DFT results

1. Y2SbO2 (I4/mmm): DFT (LDA) elastic stiffness c33 136.5 GPa, elastic stiffness c44 27.49 GPa, Poisson's ratio (Voigt–Reuss–Hill average) 0.291, longitudinal wave speed cL in a polycrystal 4.912 km/s, speed of sound (shear waves, polycrystal) 2.667 km/s, Debye temperature ΘD from the average sound velocity 335.1 K
2. Lu2Si2Se7 (C2/m, No. 12): WC hole effective mass (harmonic mean over directions) 0.377 m_0